Calculated properties

Compound, Space group, Case, Method, Remark, Isotropic ¹⁹⁵Pt hyperfine coupling a [MHz]
diamond cubic Si, Fd-3m, "Pt on Si's site next to interstitial Li, charge -1, spin 1, about Cs symmetry, nucleus: Pt with 4 Si at 2.32 to 2.35 Å and 1 Li at 2.45 Å, part of the defect and with the most spin", PBEsol on HSE06 geometries, "transition-metal guests' couplings missed their lab check; the ground state is unsure; sensitive to the k-mesh; much of the isotropic part may be the PAW potential's error; rough, as it's sensitive to the k-mesh; the orbital term is left out, and may be large", 39.3
monoclinic zirconium(IV) oxide, "P21/c, no. 14", "Pt_Zr, charge +1, spin 1/2, about C1 symmetry, nucleus: Pt with 6 O at 1.93 to 2.10 Å, part of the defect, 1.93 Å from the atom with the most spin", r2SCAN on HSE06 geometries, "transition-metal guests' couplings missed their lab check; much of the isotropic part may be the PAW potential's error; the orbital term is left out, and may be large; in a test radical the isotropic part was over 25% off the all-electron value", -447